Calculated properties

1. interstitial H atom near the interface of a HfO2 layer on Si(001), a-HfO2, 0.6 Å from interface 2 (bottom Si(001) face against HfO2), 1 O neighbours for q = +1, 1 Si neighbours for q = -1: HISS (remark: one site in one model; one charge is only metastable; the same calculation in HSE06 missed its lab check) thermodynamic transition level ε(+1/0) relative to the Si valence band maximum 1.95 eV
2. Zn-Ge co-doped h-BN-like AlN (25% Zn, 25% Ge of cation sites), constrained to be planar, zero stress, one Al24Zn12Ge12N48 special quasirandom structure (SQS): r2SCAN+rVV10 ECN of Al 4.2, mean Al bond length 1.931 Å, ECN of Zn 4.1, mean Zn bond length 2.046 Å, ECN of Ge 3.9, mean Ge bond length 1.896 Å
3. wurtzite AlN [P63mc], W on Al's site, charge +2, spin 1/2, about Cs symmetry, nucleus: Al with 4 N at 1.85 to 1.99 Å, 3.05 Å from the atom with the most spin, mean of 2 alike: PBEsol on HSE06 geometries aluminum-27 nuclear quadrupole coupling eQV_zz/h 11.8 MHz, spin-up minus spin-down electron count in the atom's Voronoi cell 0.005 electrons
4. pre-reaction complex of the gas-phase insertion Ta(CH3)3Cl2 + GeH2 → Ta(GeH2CH3)(CH3)2Cl2, S = 0: ωB97X-D3(BJ) entropy relative to the separated reactants at 298 K and 1 bar -178.3 J/(mol K), r(Ta-H) for the shorter additional inter-reactant bond 2.00 Å, Mayer BO (Ta-H, shorter additional reactant–reactant bond) 0.33, tantalum–hydrogen interatomic distance (longer additional reactant–reactant bond) 2.04 Å, Ta–H Mayer bond order (longer extra bond linking the reactants) 0.30, length of the additional Cl-Ge bond between the two reactants 2.29 Å
5. vitreous La2Si2O7, reaction La-O + H2S → La-SH + H-O of one molecule with one La-O bond, reaction at one typical 2.43 Å bond, where the attacked La has 6 O ligands and the departing O binds 1 Si and 2 La at 116° and 136° to that bond: rev-vdW-DF2 on r2SCAN+rVV10 geometries (remark: the same calculation in r2SCAN+rVV10 missed its lab check on reaction energies; a learned potential made the glass; other bonds change too; the search is unsure in glasses with a metal; the attacked bond doesn't fully break) energy change on reaction, starting from the free gas and the gas-free glass (negative when favoured) 1.40 eV
6. F/Ge(111) at a coverage of one F on every top-layer Ge atom, etch step (*Ge)2GeF2 + H2O(g) → (*Ge)GeF2(OH) + *GeH (H2O breaking the Ge-Ge back bond; once the site has reacted with 1 F2), 1.25 nm² slab model: HSE06-D3(BJ)//r2SCAN+rVV10 (remark: r2SCAN+rVV10 missed its lab check on barriers; an adsorbed atom starts beneath the surface) activation energy from the adsorbed state 1.29 eV, barrier height relative to the separated reactants 0.81 eV, backward barrier 0.52 eV
7. gas-phase exchange reaction of (TMEDA)CoCl2 with SiH2Cl2 yielding (TMEDA)CoHCl and SiHCl3, tmeda: tetramethylethylenediamine: r2SCAN-D4//ωB97X-D3(BJ) (remark: not checked against measurements; the saddle lies below the separated products) Δ‡H at 298 K (quartet path, vs. separated reactants) 58.9 kJ/mol
8. HCOOH* → HCOO* + H* on Ru(0001) at an hfac precoverage of 1.3 nm⁻², 1.59 nm² cell, hfac: hexafluoroacetylacetonate: harmonic transition-state theory on rev-vdW-DF2 (remark: this method missed its lab check on clean surfaces' barriers; any barrier to entering the layer is left out) log10(reaction probability per collision from the gas) at 300 °C, site blocking by the layer ignored 0.0
9. intermediate of the gas-phase ligand exchange PtF6 + SiH3N(CH3)2 → Pt(N(CH3)2)F5 + SiH3F, triplet, whose only reacting bonds are the old Pt-F and the new Si-F: ωB97X-D3(BJ) Si–F distance (bond formed in the reaction) 1.69 Å, MBO(Si–F) for the bond formed during the reaction 0.78
10. amorphous InGaZnO4 (cooled at 3 K/ps), Zn atom (neighbours O at 1.99, 2.00 and 2.13 Å; H at 1.65 Å; nearest metal Zn at 2.64 Å; 1.65 Å from the defect) at an O vacancy holding one H (charge -1; as H on metal; the missing O was bonded to 2 Ga and 2 Zn; nearest metals Ga at 1.6 Å, Zn at 1.7 Å, Zn at 2.0 Å, Ga at 2.5 Å and Zn at 3.4 Å): HSE06 ΔSCF on r2SCAN geometries (remark: not checked against measurements; a learned potential made the glass; it may ionize in a larger cell; metals trap two of the electrons, and in HSE06 such forms are almost never as stable as charge +1; without the cell's charged background, about 0.2 eV higher per unit of positive charge) Zn 2p chemical shift in binding energy, referenced to the average of all Zn sites in the defect-free film -0.22 eV
11. thermal ALD of Pt from Pt(MeCp)(CH3)3 and O3 (precursor first) on Pt(111), doses: 10 Pa for 2 s then 100 Pa for 10 s, with 5 s purges: a mean-field microkinetic model on optB88-vdW//rev-vdW-DF2 (worse than guessing on published processes) (remark: this model missed its lab check; depends on steps whose barriers are unknown; the model has no sink for the precursor's carbon, so any that stays limits growth; no sign that the precursor is stable; saturation is unsure, as dense layers rebuild the surface; the window has gaps) highest temperature of the ALD window, scanned from 50 to 400 °C 400 °C
12. orthorhombic (oIII, Pca2_1) HfO2 with 3.12% of its oxygen sites left vacant without charge compensation, (001) film, +2% biaxial strain, Hf32O62 supercell, uniform switching with O crossing the cation planes via Pbcm: r2SCAN+rVV10 (remark: not checked against measurements) polarisation switching barrier 140.8 meV per formula unit, reaction energy of polarization switching, E_final − E_initial, without dopant rearrangement 0.0 meV per formula unit, spontaneous polarization P_s (half the switched charge along c) 68.6 μC/cm2
13. a-In–Ga–Zn–O with cation ratio In:Ga:Zn = 1:4:1, O atom (bonded to 3 Ga; 2.74 Å from the defect) at an O vacancy holding two H (charge 0; as two H on metals; the missing O was bonded to 1 In, 1 Ga and 1 Zn; nearest metals Ga at 1.7 Å, Zn at 2.1 Å, In at 2.3 Å, Ga at 3.3 Å and Ga at 3.7 Å): HSE06 on r2SCAN geometries (remark: such values missed their lab check; a learned potential made the glass) ¹⁷O C_Q 6.21 MHz
14. hydrogen interstitial defect in a-In-Si-O, In/Si = 5/1: DD-PBE0 (remark: a learned potential made the glass; not checked against measurements; only 6 of 18 sites gave a value; in r2SCAN it would probably ionise first at some sites; a larger cell would probably lower r2SCAN's barrier at some sites) standard deviation over sites of the lowest single-hop barrier, charge -1, from H on metal to a hydroxyl 0.43 eV
15. single Zr adatom on one-layer MoSe2: transition-state theory on HSE06//r2SCAN+rVV10 with r2SCAN+rVV10's prefactor (remark: the same calculation in r2SCAN+rVV10 missed its lab check on barriers; the adatom is metastable, as it's lower once it enters or rearranges the surface) site-to-site jump frequency per path along the easiest direction at 25 °C 1600 s⁻¹, site-to-site jump frequency per path along the easiest direction at 100 °C 150000 s⁻¹, site-to-site jump frequency per path along the easiest direction at 250 °C 2.6e+07 s⁻¹, site-to-site jump frequency per path along the easiest direction at 400 °C 4.4e+08 s⁻¹
16. CuAl2 [I4/mcm], randomly placed Mg atoms on Al sites, 2.9 per 100 lattice sites, or 4% of the Al sites: DFT (PBEsol) N(E_F) 0.34 states/(eV atom)
17. reaction Ru(acac)2(CO)2* → Ru(acac)(CO)2* + acac* on Al-terminated RuAl(100) precovered with 4.3 C2H5 per nm², 1.61 nm² cell, acac: acetylacetonate: rev-vdW-DF2 (remark: this method missed its lab check on clean surfaces' barriers; only an estimate, as no saddle converged) reaction barrier measured from the adsorbed reactant 0.62 eV
18. Al–O bond cleavage in the Al silicate cluster model [Al(OH)3-OSi(OH)3]⁻ by HF2⁻ in aqueous solution, 3 additional explicit water molecules, 1 M etchant, alternative to the lowest pathway found, incoming group binds to the metal first: r2SCAN-D4/SMD//B3LYP-D4 (remark: this method missed its lab check; continuum solvation is poor at so high a charge; the metal has fewer neighbors than in many solids, so may react far more easily than its film; the metal may hold too few waters; ωB97M-V's barriers on metals are below measured ones; forms with a further bridge, which can be much lower, were left out) activation free energy at 25 °C (largest rise from the reactants or any earlier minimum) 42.6 kJ/mol
19. CoSi2 [Fm-3m], V_Co–F complex: r2SCAN+rVV10 on rescaled r2SCAN geometries (remark: not checked against measurements) common logarithm of the vacancy content per matrix atom that puts half of the F in F–vacancy complexes at 100 °C -16.8, common logarithm of the vacancy content per matrix atom that puts half of the F in F–vacancy complexes at 400 °C -9.3, common logarithm of the vacancy content per matrix atom that puts half of the F in F–vacancy complexes at 800 °C -5.8
20. V_As near the interface of coherently strained In0.5Al0.5As on In0.5Ga0.5As(001), distance into In0.5Ga0.5As from interface 1: 6.6 Å, first coordination shell of 2 Ga and 2 In: HISS (remark: one site in one model; one charge is only metastable; the same calculation in HSE06 missed its lab check) thermodynamic charge-state transition energy (+3/+1) from the valence band top of In0.5Ga0.5As -0.12 eV, thermodynamic charge-state transition energy (+2/+1) from the valence band top of In0.5Ga0.5As -0.40 eV, thermodynamic charge-state transition energy (+1/0) from the valence band top of In0.5Ga0.5As 0.99 eV
21. c-BN, boron monovacancy neighboring interstitial hydrogen (V_B–H_i), charge -1, spin 1/2, about Cs symmetry, nucleus: B with 4 N at 1.53 to 1.58 Å, 1.53 Å from the atom with the most spin, mean of 2 alike: HSE06 hybrid DFT (remark: in a test radical the isotropic part was over 25% off the all-electron value) a_iso(¹¹B) -18.3 MHz, b(¹¹B) (A∥ = a + 2b) 2.94 MHz
22. SiH4 adsorbed on Ru/Si-terminated CsCl-type RuSi(110) precovered with 8.2 Cl per nm², 0.97 nm² cell: rev-vdW-DF2 (remark: the surface itself rearranges; the layer has a lower arrangement that the search missed; the search may have missed a lower arrangement of the layer) net Bader charge of the adsorbate 0.18 e, work-function difference between the surface with and without the adsorbate -0.30 eV, highest harmonic vibrational frequency of the adsorbate 2212 1/cm
23. zinc-blende GaAs, boron-on-gallium substitution neighboring a gallium monovacancy (B_Ga–V_Ga), charge 0, spin 3/2, about Cs symmetry, nucleus: Ga with 4 As at 2.44 to 2.49 Å, 2.49 Å from the atom with the most spin, mean of 2 alike: DD-PBE0 on HSE06 geometries (remark: the ground state is unsure) spin-up minus spin-down electron count in the atom's Voronoi cell 0.017 electrons
24. bilayer of BiTeI (Te-Bi-I from the bottom) on BiTeI (I-Bi-Te from the bottom) in AcB CaB stacking, site letters run upward through the stack, cations lowercase and anions uppercase: rev-vdW-DF2 (remark: not checked against measurements; sensitive to the choice of valence shells) interlayer spacing d (between the facing atomic planes) 3.052 Å